Computed values

Formula & Space group & Method & Result \\
\hline
Mg2LuAg & F-43m & SevenNet-l3i5 (machine-learned potential) & Hill-averaged shear modulus G$_H$ 20.07 GPa; Hill Young's modulus E$_H$ 53.36 GPa; elastic stiffness c11 65.12 GPa; elastic stiffness c12 45.63 GPa; elastic stiffness c44 32.42 GPa; Poisson's ratio ν$_H$ in the Hill approximation 0.329 \\
Ba$_3$SrI$_4$Br$_4$ & #6 & PET-OMat-S (machine-learned potential) & Hill-averaged shear modulus G$_H$ 10.49 GPa; Hill Young's modulus E$_H$ 27.56 GPa; highest Gamma-point phonon wavenumber of the calculated cell 118.8 cm^-1; enthalpy of mixing ΔH$_{mix}$ from the Pnma end members BaIBr and SrIBr 3.172 meV/atom; Poisson's ratio ν$_H$ in the Hill approximation 0.313; longitudinal acoustic velocity (polycrystalline average) 2.819 km s⁻¹ \\
HfNb$_3$PdIn & #1 & PET-OMat-S (machine-learned potential) & Hill-averaged shear modulus G$_H$ 42.34 GPa; Hill Young's modulus E$_H$ 114.8 GPa; highest Gamma-point phonon wavenumber of the calculated cell 212.0 cm^-1; Poisson's ratio ν$_H$ in the Hill approximation 0.356; longitudinal acoustic velocity (polycrystalline average) 4.352 km s⁻¹; v$_t$ (polycrystal) 2.057 km s⁻¹ \\
Pb$_5$HgTe$_6$ & #12 & PET-MAD-S 1.6 (machine-learned potential) & Hill-averaged shear modulus G$_H$ 15.66 GPa; Hill Young's modulus E$_H$ 41.36 GPa; Poisson's ratio ν$_H$ in the Hill approximation 0.320; longitudinal acoustic velocity (polycrystalline average) 2.699 km s⁻¹; v$_t$ (polycrystal) 1.388 km s⁻¹; Θ$_D$ (elastic) 142.7 K \\